Calculated properties

When an O atom (bonded to 3 In; 3.27 Å from the defect) at interstitial H (charge -1; as a hydroxyl; nearest metals In at 2.6 Å, In at 2.7 Å, In at 2.8 Å, In at 3.5 Å and In at 3.6 Å) in amorphous In2O3 is calculated with r2SCAN (remark: not checked against measurements; a learned potential made the glass; the structure isn't a minimum in HSE06; it may ionize in a larger cell; metals trap two of the electrons, and in HSE06 such forms are almost never as stable as charge +1; includes a lasting rearrangement of the glass; without the cell's charged background, about 0.2 eV higher per unit of positive charge; with the core hole its sign may differ), the O 1s binding energy shift in the initial-state approximation, relative to the O mean in the pristine film is -0.46 eV and the initial-state O 1s core-level binding energy shift relative to the same atom in the defect-free structure is 0.23 eV.